Within LDA, ε1-Cu3Ge (space group Pmmn) (+2% biaxial strain in the (001) plane) is found to have a mean density of states in a window of roughly ±0.2 eV centred on EF of 0.254 states/eV per atom.
Within HSE06, WRu2Zn intermetallic (space group P4/mmm) (keeping the WCo2Zn lattice) is found to have a mean density of states in a window of roughly ±0.2 eV centred on EF of 0.707 states/eV per atom and a mean Fermi speed of 6.417 10⁵ m/s.